Simulation summary

Crystal; Space group; System; Functional; Remark; E_f [eV]
CuNi3Ca2Si2; P3m1, No. 156; neutral N in an interstitial position (N(i)), pure-element reservoirs, 32-atom supercell; vdW-DF2; doubtful: it includes the strain energy of another functional's geometry; -0.11
Ga2ZnY; P4/mmm, No. 123; neutral Zn-on-Y antisite defect (Zn(Y)), pure-element reservoirs, 32-atom supercell; r2SCAN+SOC; doubtful: it includes the strain energy of another functional's geometry; 3.47
Y2NiAl8; P4/mmm; neutral Al interstitial, 33-atom cell, from the pure elements; DFT-r2SCAN; -; 1.45
Zr3TiN4; I4/mmm; neutral Zr vacancy (site 1 of 2), 32-atom cell, from the pure elements; r2SCAN+rVV10; -; 3.40
ordered In0.5Ga0.25Al0.25Sb; Pm, No. 6; neutral Sb vacancy (V(Sb)) (site 5 of 8), pure-element reservoirs, 32-atom supercell; DFT-HSE06; doubtful: it includes the strain energy of another functional's geometry; 2.44
K6MnTe4; P63mc; neutral Mn-on-Te antisite (7-fold site), 44-atom cell, from the pure elements; DFT-PBEsol; -; 6.31
AlCrF6; R-3, No. 148; neutral Al vacancy (V(Al)), pure-element reservoirs, 32-atom supercell; optB88-vdW; doubtful: it includes the strain energy of another functional's geometry; 10.86
Hg2MgSTe2; Cm, No. 8; neutral Hg-on-Mg antisite defect (Hg(Mg)), pure-element reservoirs, 36-atom supercell; r2SCAN+D3(BJ)-ATM+SOC; doubtful: it includes the strain energy of another functional's geometry; 1.89
AgPd2Se4; Fd-3m, No. 227; neutral Se vacancy (V(Se)), pure-element reservoirs, 56-atom supercell; DFT-HSE06; doubtful: it includes the strain energy of another functional's geometry; 0.51
ScBi3O6; P21/c; neutral Sc vacancy, 40-atom cell, from the pure elements; DFT-r2SCAN; -; 10.52
Ga6PAs3Sb2; C222, No. 21; neutral As-on-Ga antisite defect (As(Ga)) (next to 2 As and 2 Sb), pure-element reservoirs, 24-atom supercell; DFT (LDA); doubtful: it includes the strain energy of another functional's geometry; 1.57
TaMo3Se4Te4; P1; neutral Se vacancy (site 2 of 4), 24-atom cell, from the pure elements; rVV10; doubtful: it relaxed to a cell whose proportions differ from the given one's by over 8%; 2.60